Computed values

Task: estimate the rSCAN result for tetragonal BaPbTi2O6 (No. 123).
Answer: formation energy -3.01 eV per atom

Q: What does LDA give for orthorhombic GeSi3O8 (No. 47) (remark: doubtful: it includes the strain energy of another functional's geometry)?
A: The formation energy is -2.85 eV per atom.

Task: estimate the PBE+U result for monoclinic Mn3InGaO6 (No. 8).
Answer: formation energy -2.05 eV per atom

Task: estimate the WC result for tetragonal Sn2CdZnO4 (No. 123) (remark: doubtful: it includes the strain energy of another functional's geometry).
Answer: formation energy -0.91 eV per atom

Q: What does LDA give for trigonal Ru2Pd5Ge2Si2 (No. 156) (remark: doubtful: it includes the strain energy of another functional's geometry)?
A: The formation energy is -0.35 eV per atom.

Task: estimate the PBE result for trigonal MoMnP2 (No. 164).
Answer: formation energy -0.58 eV per atom

Task: estimate the SevenNet-l3i5 (machine-learned potential) result for tetragonal HfZr2NbO8 (No. 115).
Answer: formation energy -3.09 eV per atom

Task: estimate the MACE-MPA-0 (machine-learned potential) result for cubic Mg3BIn (No. 221).
Answer: formation energy 0.17 eV per atom

Q: What does MACE-MPA-0 (machine-learned potential) give for monoclinic CoFe (No. 11)?
A: The formation energy is -0.01 eV per atom.

Q: What does AM05 give for tetragonal MgZnO2 (No. 123)?
A: The formation energy is -1.96 eV per atom.

Task: estimate the LDA result for orthorhombic WMoGe2Si2 (No. 38).
Answer: formation energy -0.29 eV per atom

Task: estimate the optB88-vdW result for ReFe3N (Pm-3m) (remark: doubtful: it includes the strain energy of another functional's geometry).
Answer: formation energy 0.05 eV per atom

Q: What does PBE give for tetragonal ZrCo4Ga8 (No. 139)?
A: The formation energy is -0.31 eV per atom.

Q: What does PBE give for tetragonal Bi2ScTiO6 (No. 87)?
A: The formation energy is -2.13 eV per atom.

Task: estimate the PBE result for monoclinic Y4AlGaN6 (No. 8).
Answer: formation energy -1.22 eV per atom

Q: What does PBE give for Heusler VCo2Si?
A: The formation energy is -0.43 eV per atom.

Task: estimate the PBE result for rhombohedral GeSi4 (No. 166).
Answer: formation energy 0.01 eV per atom

Q: What does PBE give for Cd4HgZnS6 (Cm)?
A: The formation energy is -0.57 eV per atom.

Q: What does vdW-DF give for monoclinic Sc5GaN6 (No. 12) (remark: doubtful: it includes the strain energy of another functional's geometry)?
A: The formation energy is -1.83 eV per atom.

Task: estimate the r2SCAN result for trigonal Au2In6Sn (No. 164) (P-3m1 ordering, 17% unlike pairs).
Answer: formation energy -0.20 eV per atom

Task: estimate the LAK result for trigonal GeSiO4 (No. 149) (remark: doubtful: it includes the strain energy of another functional's geometry).
Answer: formation energy -2.38 eV per atom

Q: What does revPBE+D3 give for tetragonal In2GaSb3 (No. 119)?
A: The formation energy is -0.15 eV per atom.

Task: estimate the LAK result for tetragonal CdAlGaTe4 (No. 82) (remark: doubtful: it includes the strain energy of another functional's geometry).
Answer: formation energy -0.51 eV per atom

Q: What does PBE give for orthorhombic ScZrVMn (No. 47) (remark: not the ground state)?
A: The formation energy is 0.14 eV per atom.